{"compound": "an O vacancy near the interface of amorphous Al2O3 on β-Ga2O3(-201)", "system": "0.7 Å into the amorphous Al2O3 from interface 2, total charge +2, reaction: H in the O vacancy + H on a nearby anion → the vacancy + H2", "method": "r2SCAN + harmonic transition-state theory", "remark": "one path at one site in one model; the reactants have a lower arrangement; only H's modes are counted, with one too many at the saddle; no tunnelling; not checked against measurements", "ratio of forward rate constants for H and D, k_f(H)/k_f(D), at 125 °C": 2.4, "ratio of forward rate constants for H and D, k_f(H)/k_f(D), at 400 °C": 1.6}
{"compound": "Ge dangling bond back-bonded to three Si atoms near the SiO2/relaxed Si0.75Ge0.25(001) interface", "system": "0.5 Å into the Si0.75Ge0.25 from interface 2, total charge +1, reaction: Ge-H + H in a bond of the channel → bare Ge + H2", "method": "r2SCAN + harmonic transition-state theory", "remark": "one path at one site in one model; may include a change elsewhere in the stack; the reactants have a lower arrangement; only H's modes are counted; no tunnelling; the same calculation in HSE06 missed its lab check", "ratio of forward rate constants for H and D, k_f(H)/k_f(D), at 125 °C": 2.5, "ratio of forward rate constants for H and D, k_f(H)/k_f(D), at 400 °C": 1.8}
{"compound": "C dangling bond back-bonded to three Si atoms near the interface of SiO2 on the polar (0001) and (000-1) faces of 4H-SiC", "system": "0.8 Å into the 4H-SiC from interface 2, the C face, (000-1), of 4H-SiC against SiO2, total charge 0, reaction: C• + NH3 → C-NH2 + H", "method": "r2SCAN + harmonic transition-state theory", "remark": "one path at one site in one model; only H's modes are counted; no tunnelling; not checked against measurements", "ratio of forward rate constants for H and D, k_f(H)/k_f(D), at 125 °C": 7.1, "ratio of forward rate constants for H and D, k_f(H)/k_f(D), at 400 °C": 3.1, "reverse-rate isotope ratio, H over D, at T = 125 °C": 1.0, "reverse-rate isotope ratio, H over D, at T = 400 °C": 1.2}
{"compound": "vacant O site near the amorphous Al2O3/monolayer MoS2 interface", "system": "2.1 Å into the amorphous Al2O3 from interface 1, total charge +1, reaction: H in the O vacancy → the vacancy + H on a nearby anion", "method": "r2SCAN+rVV10 + harmonic transition-state theory", "remark": "one path at one site in one model; an end point may not be fully relaxed; may include a change elsewhere in the stack; the path dips below its start; only H's modes are counted; no tunnelling; not checked against measurements", "ratio of forward rate constants for H and D, k_f(H)/k_f(D), at 125 °C": 1.5, "ratio of forward rate constants for H and D, k_f(H)/k_f(D), at 400 °C": 1.5}
{"compound": "regular Si–Si bond near the relaxed Si0.25Ge0.75(001)/SiO2 interface", "system": "0.7 Å into the Si0.25Ge0.75 from interface 2, total charge 0, reaction: Si-Si + H2O → Si-OH + H-Si", "method": "r2SCAN + harmonic transition-state theory", "remark": "one path at one site in one model; the bonds that change differ from those named; the reactants have a lower arrangement; only H's modes are counted; no tunnelling; not checked against measurements", "ratio of forward rate constants for H and D, k_f(H)/k_f(D), at 125 °C": 5.0, "ratio of forward rate constants for H and D, k_f(H)/k_f(D), at 400 °C": 2.7}
{"compound": "Ge dangling bond with mixed back-bonding (two Si, one Ge) near SiO2-covered relaxed Si0.5Ge0.5(001)", "system": "1.4 Å into the Si0.5Ge0.5 from interface 1, total charge 0, reaction: Ge• + HF → Ge-F + H", "method": "r2SCAN + harmonic transition-state theory", "remark": "one path at one site in one model; the released atom ends up bonded, not free; only H's modes are counted; no tunnelling; not checked against measurements", "ratio of forward rate constants for H and D, k_f(H)/k_f(D), at 125 °C": 5.4, "ratio of forward rate constants for H and D, k_f(H)/k_f(D), at 400 °C": 2.8, "reverse-rate isotope ratio, H over D, at T = 125 °C": 2.6, "reverse-rate isotope ratio, H over D, at T = 400 °C": 1.9}
{"compound": "three-coordinated Ge defect (2 × Ge, 1 × O neighbors) near the interface of Ge(001) with SiO2", "system": "0.6 Å into the Ge from interface 1, total charge +1, reaction: Ge-H → bare Ge + H in a nearby bond", "method": "r2SCAN + harmonic transition-state theory", "remark": "one path at one site in one model; a carrier stays in the bands, so the reacting atoms have another charge; only H's modes are counted; no tunnelling; not checked against measurements", "ratio of forward rate constants for H and D, k_f(H)/k_f(D), at 125 °C": 1.9, "ratio of forward rate constants for H and D, k_f(H)/k_f(D), at 400 °C": 1.6, "reverse-rate isotope ratio, H over D, at T = 125 °C": 1.5, "reverse-rate isotope ratio, H over D, at T = 400 °C": 1.4}